Simulation summary

We ran RPBE//rev-vdW-DF2 on an adlayer of NH2 on Si-terminated C54-TiSi2(111) (1.36 nm² cell) (remark: not checked against measurements; the surface itself rearranges; lies above a mixture of thinner and denser layers in rev-vdW-DF2) and found that its mean formation energy per adsorbate (7.3 per nm², against NH3(g) and H2(g)) is -0.14 eV and its mean formation energy per adsorbate (8.8 per nm², against NH3(g) and H2(g)) is -0.04 eV.